Q: What does r²SCAN give for LiTbSe₂ (space group No. 166)?
A: The electronic contribution to the dielectric constant is 6.13, the lattice contribution to the static dielectric constant is 13.4, the refractive index n is 2.47, the n_max − n_min is 0.231, the sub-bandgap reflectance is 0.180 and the clamped-ion polarisability is 14.1 Å³ per formula unit.

Task: estimate the r²SCAN result for K3Nb(O2)4 (space group I-42m).
Answer: electronic contribution to the dielectric constant 2.67, lattice contribution to the static dielectric constant 7.73, refractive index n 1.63, n_max − n_min 0.005, sub-bandgap reflectance 0.058 and clamped-ion polarisability 15.3 Å³ per formula unit

Task: estimate the r2SCAN+U and HSE06 result for VSbO₄ (space group No. 109).
Answer: electronic contribution to the dielectric constant 4.55, lattice contribution to the static dielectric constant 7.58, refractive index n 2.13, n_max − n_min 0.095, sub-bandgap reflectance 0.131 and clamped-ion polarisability 8.57 Å³ per formula unit

Task: estimate the r²SCAN result for NaZnAs (space group No. 129).
Answer: electronic contribution to the dielectric constant 9.25, lattice contribution to the static dielectric constant 8.11, refractive index n 3.04, n_max − n_min 0.551, sub-bandgap reflectance 0.255 and clamped-ion polarisability 10.6 Å³ per formula unit

Task: estimate the r²SCAN result for BaZrF₆ (space group No. 67) (remark: has imaginary modes).
Answer: electronic contribution to the dielectric constant 2.45, lattice contribution to the static dielectric constant 8.03, refractive index n 1.57, n_max − n_min 0.020, sub-bandgap reflectance 0.049 and clamped-ion polarisability 9.33 Å³ per formula unit

Q: What does HSE give for NiTa₂O₆ (space group No. 150)?
A: The electronic contribution to the dielectric constant is 4.92, the refractive index n is 2.22, the n_max − n_min is 0.099, the sub-bandgap reflectance is 0.143 and the clamped-ion polarisability is 13.3 Å³ per formula unit.

Task: estimate the HSE result for BaMg₂BiSb (space group No. 156).
Answer: electronic contribution to the dielectric constant 9.62, refractive index n 3.10, n_max − n_min 0.009, sub-bandgap reflectance 0.263 and clamped-ion polarisability 29.2 Å³ per formula unit

Task: estimate the HSE result for CuMg₂Co₃O₈ (space group No. 160).
Answer: electronic contribution to the dielectric constant 10.2, refractive index n 3.20, n_max − n_min 1.273, sub-bandgap reflectance 0.274 and clamped-ion polarisability 24.2 Å³ per formula unit

Q: What does r2SCAN+U give for CoAuO₂ (space group No. 166)?
A: The electronic contribution to the dielectric constant is 12.7, the lattice contribution to the static dielectric constant is 1.71, the refractive index n is 3.57, the n_max − n_min is 0.628, the sub-bandgap reflectance is 0.316 and the clamped-ion polarisability is 8.36 Å³ per formula unit.

Q: What does HSE give for LiYbW₂O₈ (space group No. 13)?
A: The electronic contribution to the dielectric constant is 3.93, the refractive index n is 1.98, the n_max − n_min is 0.084, the sub-bandgap reflectance is 0.109 and the clamped-ion polarisability is 16.9 Å³ per formula unit.

Task: estimate the r²SCAN result for KSb₄F₁₃ (space group No. 82).
Answer: electronic contribution to the dielectric constant 2.58, lattice contribution to the static dielectric constant 12.8, refractive index n 1.61, n_max − n_min 0.006, sub-bandgap reflectance 0.054 and clamped-ion polarisability 24.0 Å³ per formula unit

Q: What does HSE give for La₂Ti₂O₅Se₂ (space group No. 12)?
A: The electronic contribution to the dielectric constant is 6.04, the refractive index n is 2.46, the n_max − n_min is 0.176, the sub-bandgap reflectance is 0.178 and the clamped-ion polarisability is 28.4 Å³ per formula unit.

Measurements on NdAl3(BO3)4 (R32) find a refractive index of 1.79 (huntite, in the basal plane).
Q: What does HSE give for rhombohedral NdAl₃(BO₃)₄?
A: The electronic contribution to the dielectric constant is 3.05, the refractive index n is 1.75, the n_max − n_min is 0.074, the sub-bandgap reflectance is 0.074 and the clamped-ion polarisability is 17.9 Å³ per formula unit.

Task: estimate the r²SCAN result for SrYSi₄N₇ (space group No. 186) (remark: has imaginary modes).
Answer: electronic contribution to the dielectric constant 4.71, refractive index n 2.17, n_max − n_min 0.002, sub-bandgap reflectance 0.136, clamped-ion polarisability 20.3 Å³ per formula unit and highest infrared-active longitudinal optical mode frequency 1074 cm^-1

Q: What does r2SCAN+U and r2SCAN+U+rVV10 give for WO₃N₂H₄ (space group No. 154) (remark: has imaginary modes)?
A: The electronic contribution to the dielectric constant is 3.58, the refractive index n is 1.89, the n_max − n_min is 0.139, the sub-bandgap reflectance is 0.095, the clamped-ion polarisability is 9.69 Å³ per formula unit and the highest infrared-active longitudinal optical mode frequency is 3397 cm^-1.

Experimentally, Al2O3 (corundum, R-3c) has a refractive index of 1.76 (average value). Experimentally, Al2O3 (phase not stated) has an electronic permittivity of 3.13 and a size of the birefringence of 0.008.
Task: estimate the r²SCAN result for bixbyite Al2O3 (space group Ia-3).
Answer: electronic contribution to the dielectric constant 3.04, lattice contribution to the static dielectric constant 6.49, refractive index n 1.74, n_max − n_min 0.000, sub-bandgap reflectance 0.073 and clamped-ion polarisability 4.23 Å³ per formula unit

As measured, Ba3GeO5 (tetragonal) has a refractive index of 1.91 (at 589 nm, greatest principal value).
Q: What does r²SCAN give for Ba₃GeO₅ (space group No. 160) (remark: has imaginary modes)?
A: The electronic contribution to the dielectric constant is 3.37, the refractive index n is 1.84, the n_max − n_min is 0.013, the sub-bandgap reflectance is 0.087, the clamped-ion polarisability is 18.5 Å³ per formula unit and the highest infrared-active longitudinal optical mode frequency is 763 cm^-1.

Q: What does HSE give for ZnGa₂TeO₆ (space group No. 15)?
A: The electronic contribution to the dielectric constant is 4.08, the refractive index n is 2.02, the n_max − n_min is 0.115, the sub-bandgap reflectance is 0.114 and the clamped-ion polarisability is 14.6 Å³ per formula unit.

Q: What does HSE give for LaMn2O5 (space group Pbam)?
A: The electronic contribution to the dielectric constant is 5.24, the refractive index n is 2.29, the n_max − n_min is 0.299, the sub-bandgap reflectance is 0.154 and the clamped-ion polarisability is 13.5 Å³ per formula unit.

When ZrTiO4 (Pbcn) is measured, the refractive index is 2.2 (film, at 500 nm).
Task: estimate the r²SCAN result for ZrTiO₄ (space group No. 1).
Answer: electronic contribution to the dielectric constant 5.57, lattice contribution to the static dielectric constant 23.8, refractive index n 2.36, n_max − n_min 0.149, sub-bandgap reflectance 0.164 and clamped-ion polarisability 9.50 Å³ per formula unit

Task: estimate the HSE result for BaAg₂SnF₈ (space group No. 10).
Answer: electronic contribution to the dielectric constant 2.37, refractive index n 1.54, n_max − n_min 0.024, sub-bandgap reflectance 0.045 and clamped-ion polarisability 14.4 Å³ per formula unit

Q: What does r²SCAN give for SrSi(PO4)2 (space group C2/m)?
A: The electronic contribution to the dielectric constant is 2.70, the lattice contribution to the static dielectric constant is 6.50, the refractive index n is 1.64, the n_max − n_min is 0.018, the sub-bandgap reflectance is 0.059 and the clamped-ion polarisability is 12.1 Å³ per formula unit.

Q: What does HSE give for inverse weberite MnVF₅·2H₂O?
A: The electronic contribution to the dielectric constant is 2.21, the refractive index n is 1.49, the n_max − n_min is 0.010, the sub-bandgap reflectance is 0.038 and the clamped-ion polarisability is 9.42 Å³ per formula unit.

Task: estimate the r2SCAN and r2SCAN+rVV10 result for LaI3 (space group Cmcm).
Answer: electronic contribution to the dielectric constant 5.05, lattice contribution to the static dielectric constant 4.10, refractive index n 2.25, n_max − n_min 0.237, sub-bandgap reflectance 0.148 and clamped-ion polarisability 21.4 Å³ per formula unit